First-principles data

- Ti₃Cu₂Zn₃ (Immm): r²SCAN DOS at E_F 0.55 per eV per atom
- Np₃Rh₄P₄ (Immm): r²SCAN DOS at E_F 0.54 per eV per atom
- Cu₂Si (C2/m): r²SCAN DOS at E_F 0.27 per eV per atom
- ScFeNiSi2 (I-4m2): r²SCAN DOS at E_F 0.58 per eV per atom
- Sc4Fe3In16 (P4/mmm): r²SCAN DOS at E_F 0.43 per eV per atom
- Na₃Pu₂HfSe₆ (C2/m): r2SCAN+rVV10 DOS at E_F 0.52 per eV per atom
- Ca₈Pt₂Ga (C2/m): r²SCAN DOS at E_F 0.61 per eV per atom
- Mg₂RhIn₂ (I4₁/amd): r²SCAN DOS at E_F 0.42 per eV per atom
- RhPt6Al (P4/mmm): r²SCAN DOS at E_F 1.07 per eV per atom
- UNp₂HfN₄ (P2/m): r²SCAN DOS at E_F 0.48 per eV per atom
- SrPdPtBi₂ (P2₁/m): r2SCAN+rVV10 DOS at E_F 0.43 per eV per atom
- TiTaW14 (Cmmm): r²SCAN DOS at E_F 0.34 per eV per atom
- YHfZn₄ (Pmmm): r²SCAN DOS at E_F 0.64 per eV per atom
- Sc₅CoNi₂In₂ (P4/mbm): r²SCAN DOS at E_F 0.61 per eV per atom
- Pt₁₃Zn₃ (Amm2): r²SCAN DOS at E_F 0.93 per eV per atom
- tantalum phosphide (I4₁md): r²SCAN DOS at E_F 0.038 per eV per atom
- Y2HfAg (P4/mmm): r²SCAN DOS at E_F 0.91 per eV per atom
- MgAgAu₂ (I4/mmm): r²SCAN DOS at E_F 0.26 per eV per atom
- CaLa₂PtAl₃Ge₂ (Amm2): r²SCAN DOS at E_F 0.45 per eV per atom
- CaMg₂Ga₁₀ (Fmmm): r²SCAN DOS at E_F 0.37 per eV per atom
- PdAg₂Au₈ (C2/m): r²SCAN DOS at E_F 0.28 per eV per atom
- Ti₃TcRh₂ (P4/mmm): r²SCAN DOS at E_F 0.59 per eV per atom
- La3Pd2Ge3 (Cmcm): r²SCAN DOS at E_F 0.43 per eV per atom
- Cu₅Au₄Zn (C2/m): r²SCAN DOS at E_F 0.30 per eV per atom